PBEsol run on (001)-oriented lithium hexafluorophosphate surface [No. 225], 14.6 Å slab finished: ionization potential (IP) = 9.71 eV
r2SCAN+rVV10 run on ordered Sn0.8Ge0.2SSe [No. 8], sheet, 1L nanosheet (remark: doubtful) finished: ionization potential (IP) = 6.58 eV
HSE06@PBE run on ordered Hf0.5Zr0.5S0.5Se1.5 [No. 8], sheet, 2 layers thick finished: ionization potential (IP) = 6.14 eV
TM run on (010)-oriented LaO2 surface [No. 38], 3.7 Å slab finished: ionization potential (IP) = 3.75 eV
OFR2 run on (100)-oriented Ca2MgPAs surface [No. 36], 8.4 Å slab finished: ionization potential (IP) = 3.75 eV
TM run on stannite Cu2CdSiTe4 [I-42m], (100) surface, 15.2 Å film finished: ionization potential (IP) = 5.26 eV
LDA run on (311)-oriented cubic magnesium silicide surface, 11.4 Å slab finished: ionization potential (IP) = 3.79 eV
HSE06 run on (11-20)-oriented ordered Mg0.25Cd0.5Hg0.25Te surface [No. 160], 11.5 Å slab finished: ionization potential (IP) = 5.70 eV
HSE06 run on (11-20)-oriented RbZnP surface [No. 194], 4.1 Å slab finished: ionization potential (IP) = 3.12 eV
PBEsol run on (100)-oriented CaLa2ThN4 surface [No. 139], 12.8 Å slab finished: ionization potential (IP) = 2.81 eV
r2SCAN run on (11-20)-oriented CsSnSb surface [No. 186], 9.0 Å slab finished: ionization potential (IP) = 3.45 eV
PBEsol run on (11-20)-oriented Cs2PdTeO6 surface [No. 164], 6.4 Å slab finished: ionization potential (IP) = 5.72 eV
r2SCAN run on KAuCdS2 [P2/c], (010) surface, 5.3 Å film finished: ionization potential (IP) = 4.96 eV
r2SCAN run on (100)-oriented Cu2Ge3O8 surface [No. 12], 9.6 Å slab (remark: not the ground state) finished: ionization potential (IP) = 6.27 eV
r2SCAN run on (11-20)-oriented ordered GeSe0.5Te0.5 surface [No. 160], 6.1 Å slab finished: ionization potential (IP) = 5.20 eV
r2SCAN run on (010)-oriented Cd2P3I surface [No. 15], 13.9 Å slab finished: ionization potential (IP) = 4.64 eV
HSE06 run on (11-20)-oriented MgCd2STe2 surface [No. 156], 8.8 Å slab finished: ionization potential (IP) = 6.17 eV
r2SCAN+D3(BJ) run on CuC2NH2Br [P-1], sheet, 2 layers finished: ionization potential (IP) = 4.63 eV
r2SCAN run on (010)-oriented SnTiO3 surface [No. 11], 5.6 Å slab finished: ionization potential (IP) = 5.56 eV
r2SCAN+D3(BJ)-ATM run on CaSiN2 [I-42d], (110) surface, 9.2 Å film finished: ionization potential (IP) = 4.60 eV
BEEF-vdW run on K2NaNbO4 [I-4], (100) surface, 8.6 Å film finished: ionization potential (IP) = 4.75 eV
LDA run on AgBSe2, neutral Se vacancy (4-fold site) in a sheet, 32-atom supercell (remark: doubtful) finished: ionization potential (IP) = 5.44 eV
r2SCAN run on (100)-oriented Ba2MgP2 surface [No. 36], 8.9 Å slab finished: ionization potential (IP) = 3.24 eV
LDA run on RaCoO6At [P312], (11-20) surface, 10.4 Å film finished: ionization potential (IP) = 5.37 eV